Calculated properties

crystal  system  theory  remark  result
bare Ru(0001) slab  reaction [C9H22NO3Si]* + Ru(tmm)(CO)3 → [C9H22NO3Si]Ru(tmm)(CO)2* + CO (Ru(tmm)(CO)3 = tricarbonyl(trimethylenemethane)ruthenium) at a full inhibitor layer of (3-aminopropyl)triethoxysilane (bound by APTES → SiC9H22NO3* + ½ H2; 1.3 per nm²), supercell area 1.57 nm², p<sub>gas</sub> = 10 Pa  transition-state theory on rev-vdW-DF2//r2SCAN+rVV10  not checked against measurements; from a constrained structure, not a true saddle; the final products' energy is unknown; with estimated vibrations  log10 of the net rate per site in s⁻¹, ignoring competing reactions (150 °C) -24.0; log10 of the net rate per site in s⁻¹, ignoring competing reactions (250 °C) -19.6; log10 of the net rate per site in s⁻¹, ignoring competing reactions (350 °C) -16.6
bare TiN(100) slab  inhibitor layer of benzaldehyde (bound by benzaldehyde → benzaldehyde*), 1.78 nm² periodic slab model  r2SCAN+rVV10  this method missed its lab check on layers' densities and losses; some of the full layer's molecules are radicals  saturation coverage (until sites run out or further molecules gain over 0.5 eV less than the first) 2.2 molecules per nm²
amorphous HfO2 with 6.7 OH per nm², carrying the product of Ru(tmm)(CO)3 → Ru(tmm)(CO)2* + CO  reaction Ru(tmm)(CO)2* + H2 → RuH(CO)2(tmm·H)* (and then RuC6H8O2 leaves to the gas), 1.19 nm² periodic slab model  HSE06-D3(BJ)//r2SCAN+rVV10  not checked against measurements; one patch of a glass that a learned potential made  activation barrier (from the adsorbed state) 0.76 eV; transition-state energy (relative to the separated reactants) 0.59 eV; reaction energy (from the separated reactants to the adsorbed products, with the surface annealed) -0.86 eV; reaction energy (from the separated reactants to the separated products, with the surface annealed) 0.09 eV; desorption energy of the gaseous product 0.95 eV
amorphous SiO<sub>2</sub> surface with an OH density of 4.1 nm⁻²  reaction O-H* + RuO4 → O-RuO3(OH)* at a full inhibitor layer of (dimethylamino)dimethyl(octyl)silane (bound by SiMe2(nOct)(NMe2) + H* → SiC10H23* + C2H7N; 2.8 per nm²), less one molecule per cell,, 1.45 nm² periodic slab model  rev-vdW-DF2//r2SCAN+rVV10  not checked against measurements; one patch of a glass that a learned potential made; the reference layer relaxed to a lower form; the slab has a lower form  reaction energy (from the separated reactants to the adsorbed products) 0.90 eV